Simulation summary

beta-MoSi2 [P6222], interstitial Mn / DD-RSH-CAM / distance from the Mn atom to its nearest neighbour, Si (charge +1): 2.13 Å / distance from the Mn atom to its nearest neighbour, Si (charge -1): 2.08 Å